According to DFT-r2SCAN, a Zn atom (bonded to 4 O; 3.55 Å from the defect) at interstitial H (charge +1; as a hydroxyl; nearest metals Zn at 2.4 Å, Ga at 2.5 Å, Ga at 2.5 Å, In at 2.6 Å and In at 3.0 Å) in low-density a-InGaZnO4 (ρ = 5.53 g/cm³) (remark: such values missed their lab check; a learned potential made the glass) has a zinc-67 quadrupolar coupling C_Q of 19.9 MHz and an electric-field-gradient (EFG) asymmetry η of 0.39.